First-principles data

MnAl (space group #221); GW (G0W0@PBE); theoretical band gap E_g: 0.0 eV
KBe4As3 (space group P4/mmm); hybrid DFT (HSE06); theoretical band gap E_g: 1.0 eV
CdZn5SSe5 (space group P3m1), -1.6% uniaxial strain along [11-20]; hybrid DFT (HSE06); theoretical band gap E_g: 2.2 eV
Ca₂Pt₂GaSn₃ (space group #8), at 1 GPa; HISS+SOC; theoretical band gap E_g: 0.0 eV
AgAuSnO₂ (space group #15), on the lattice of AgAuPbO2; DFT (PBEsol); theoretical band gap E_g: 0.7 eV
Li₂BaSiO₄ (space group #121); hybrid DFT (HSE06); theoretical band gap E_g: 6.4 eV
Ag₃Cd (space group #221), on the lattice of Ag3In; DFT (PBEsol); theoretical band gap E_g: 0.0 eV
CaZn2O3 (space group P3m1), at 6 GPa; GLLB-SC; theoretical band gap E_g: 3.2 eV
FeS (space group #187), on the lattice of TiS; DFT (PBEsol); theoretical band gap E_g: 0.0 eV; vs measured: unstrained FeS (phase not stated): band gap = 0.1 eV
ordered Cs₀.₅Rb₀.₅CaSb (space group #99), on the lattice of CsRbCa2Bi2; hybrid DFT (HSE06); theoretical band gap E_g: 1.9 eV
CuInSi2O6 (space group R3), +1% biaxial strain in the (0001) plane, other dimensions held; GW (G0W0@r²SCAN); theoretical band gap E_g: 2.0 eV
C₁₀H₁₀F₆IN₂P (space group #12), -1.5% biaxial strain in the (100) plane, other dimensions held; HSE06+D3(BJ); theoretical band gap E_g: 4.7 eV